compound & space group & case & theory & remark & result \\
\hline
4H-SiC(000-1)–H (one H per topmost C) after Cl substitution at 9.2 sites per nm² & - & reaction H(surface) + HCl(g) → Cl(surface) + H2(g), lateral cell area of 0.98 nm² & HSE06//r2SCAN+rVV10 & r2SCAN+rVV10 missed its lab check on metals; a rebuilt layer, which a real surface needn't reach; on the hexagonally stacked one of this polytype's two terraces & mean reaction energy between zero coverage and this coverage 1.24 eV; interval-averaged reaction energy (coverage from 6.1/nm² to the current coverage) 1.31 eV \\
zinc-blende boron nitride & - & N antisite on the B site, charge state +1, C_3v symmetry & RPBE at r2SCAN's lattice & - & mean separation of the defect's nitrogen atom from 3 neighbouring nitrogen atoms 1.470 Å \\
OH on F-passivated α-Al2O3(0001) with 5.1 terminal and 5.1 bridging F per nm² & - & molecular adsorbate, areal density 0.73 nm⁻² & ωB97M-V//r2SCAN+rVV10 & not checked against measurements & electronic adsorption energy ΔE_ads, exothermic negative -0.85 eV \\
OH-terminated α-cristobalite SiO2(101) bearing 4.9 single Si–OH groups per square nanometer & - & O atom (in C12H14O3Y; bonded to 2 O) of the adsorbed product of the step O-Y(MeCp)2* + O3 → O-Y(MeCp)(MeCpO3)* (earlier: Y(MeCp)3 binds at O-H and loses MeCp as MeCpH), at a coverage of 0.61/nm² & r2SCAN ΔSCF on r2SCAN+rVV10 geometries & its lab check passed, but had no case like this; the product may have lower forms; less sure, as electrons probably drifted into a level that the hole pulls down & O 1s core-level binding energy (CLBE, from the surface's pre-adsorption vacuum level, aligned to one measured peak) 539.83 eV; O 1s relative binding energy (substrate line set to zero) 1.86 eV; final-state contribution to the O 1s core-level shift relative to the substrate peak -0.80 eV \\
thermal ALD of Ir on Ir(100) from Ir(hfac)(CO)2, then H2 & - & doses: 10 Pa for 2 s then 100 Pa for 10 s, with 5 s purges, hfac: hexafluoroacetylacetonate & a mean-field microkinetic model on r2SCAN+rVV10//rev-vdW-DF2 (worse than guessing on published processes) & this model missed its lab check; the model has no sink for the precursor's carbon, so any that stays limits growth; self-limited growth & net areal density of Ir atoms added per cycle at 300 °C 0.87 atoms/nm²; net areal density of Ir atoms added per cycle at 400 °C 1.3 atoms/nm² \\
Na substituting for Ru in amorphous Ru50Zr50 & - & unweighted average over sites & RPBE on r2SCAN geometries & not checked against measurements; a learned potential made the glass & E_sub with μ_Na and μ_Ru set to the bulk elements 2.48 eV \\
vanadium nitride & P-6m2 & vacancy-assisted Fe migration, N-site species + V_N pair, chemical-potential range cut off by elemental precipitation or spontaneous vacancies, stability against other compounds not imposed & RPBE on r2SCAN geometries & the same calculation in r2SCAN missed its lab check; an upper bound; diffusion in real samples may be far faster & diffusion activation energy at the equilibrium vacancy concentration under V-rich conditions 2.80 eV; diffusion activation energy at the equilibrium vacancy concentration under N-rich conditions 4.74 eV \\
V_As centre in the near-interface region of Al2O3 on cation-terminated In0.5Ga0.5As(001) & - & depth 2.0 Å into In0.5Ga0.5As from interface 1 (top cation-terminated In0.5Ga0.5As(001)/Al2O3 interface), bonded to 2 Ga and 2 In & TASK & one site in one model; a metastable level in HSE06; includes a wider rearrangement of the stack; the same calculation in HSE06 missed its lab check & +1/0 CTL relative to the In0.5Ga0.5As VBM 0.54 eV; 0/-1 CTL relative to the In0.5Ga0.5As VBM 0.53 eV \\